Simulation summary

PBEsol gives Pb2HfSnO6 in No. 99 a unit cell dimension a of 4.105 Å, a unit-cell parameter c of 8.237 Å, a calculated density of 9.663 g cm⁻³, an average distance from each atom to its closest neighbor of 2.138 Å, a shortest Sn nearest-neighbour distance of 1.996 Å and a maximum first-shell Sn–neighbour separation r_max of 2.105 Å.
PET-OMAD-S (machine-learned potential) predicts that Sr2HfZrO6 in P4/mbm (+1.2% biaxial strain in the (001) plane) has an atomic volume of 13.8 Å^3/atom.